Calculated properties

DFT-PBEsol predicts that monoclinic ordered Mg$_{0.25}$Cd$_{0.5}$Hg$_{0.25}$Te (Cm) (+2.4% axial strain in the [001] direction) has a directional harmonic mean hole mass ⟨1/m$_h$*⟩⁻¹ of 0.162 m0, an energy relative to the unstrained structure of 2.229 meV/atom and a uniaxial stress (+ tensile, − compressive) of 0.934 GPa.
LDA (VWN) predicts that BaAlSiH (P3m1) (+1% biaxial strain in the (0001) plane, other dimensions held) has a directional harmonic mean hole mass ⟨1/m$_h$*⟩⁻¹ of 0.627 m0.